DFT results

* ordered W0.5Mo0.5Pt (space group I4/mmm): rMS-RPBEl formation energy from the elements -0.28 eV atom⁻¹